## LaMgB<sub>12</sub> (P4/mmm, tetragonal)
r2SCAN meta-GGA results
real permittivity ε′ at 633 nm: 6.8
Im(ε) at 633 nm: 1.5

## Fr2PuO2Cl4 (C2/m)
r²SCAN+rVV10 shifted to the HSE06 gap results
index of refraction at 589 nm along a principal axis tilted 47° from a: 1.80
refractive index (589 nm, 36° from c): 1.81
index of refraction for b-polarized light (589 nm): 1.83

## Li<sub>4</sub>CrVTe<sub>2</sub>O<sub>12</sub> (P1, triclinic)
r2SCAN meta-GGA results
formation energy: -1.88 eV atom⁻¹

## K<sub>2</sub>GeF<sub>4</sub> (Cmcm, orthorhombic)
HSE06 hybrid DFT results
calculated direct band gap: 3.52 eV
calculated band gap including spin-orbit coupling: 3.36 eV